Calculated properties

DFT (r2SCAN) run on cubic K4Ta3NbO12 (Im-3m), zirconium dopant on a tantalum site, 1 in 6 finished: lattice parameter a = 8.045 Å, mean dopant-site bond length (CN = 6) = 2.084 Å, ΔV/V (per-atom volumes) = 2.324 %
hybrid DFT (HSE06) run on triclinic Ca2NiTe4O10Cl2 (P-1), antimony dopant on a tellurium site (4-fold site), 1 in 8 finished: lattice parameter a = 5.437 Å, unit-cell edge length b = 7.258 Å, c = 8.770 Å, mean dopant-site bond length (CN = 4) = 2.118 Å, ΔV/V (per-atom volumes) = -0.523 %